Nb6C3N (R3); r2SCAN-L (remark: doubtful: it includes the strain energy of another functional's geometry); formation energy from the elements: -0.75 eV per atom
MnHfSb2 (P-3m1); PBEsol; magnetic moment per atom: 0.81 μB/atom
U2Hf (P6/mmm); HSE06; density of electronic states g(E) within roughly 0.2 eV on either side of the Fermi level: 0.958 states/eV per atom; ⟨vF⟩: 3.495 10⁵ m/s
Fe5Al3 (Im-3m), -1% biaxial strain in the (001) plane; PBEsol+SOC; magnetic moment per atom: 0.54 μB/atom